polar orthorhombic (Pca21) ZrO2 with Si on 6.25% of the cation sites and Ce on 6.25% of the cation sites, stress-free, one quasi-random Zr28Si2Ce2O64 cell, uniform polarization reversal through the tetragonal structure
functional: HSE06 on r²SCAN+rVV10 geometries
remark: not checked against measurements; the reversed state isn't stable
barrier for reaching the tetragonal structure: 2.8 meV per formula unit

polar orthorhombic (Pca21) Hf0.5Zr0.5O2 with Sc on 6.25% of the cation sites and P on 6.25% of the cation sites, stress-free, one quasi-random Hf14Zr14Sc2P2O64 cell, uniform polarization reversal through the tetragonal structure
functional: HSE06 on r²SCAN+rVV10 geometries
remark: not checked against measurements; the tetragonal structure is distorted; the reversed state isn't stable
barrier for reaching the tetragonal structure: 41.4 meV per formula unit